formula; symmetry; method; mixing enthalpy with respect to P63mc CuCNS and P63mc CuCNSe [meV/atom]
ordered CuCNSe0.5S0.5; Cm; HSE06 hybrid DFT; 2.001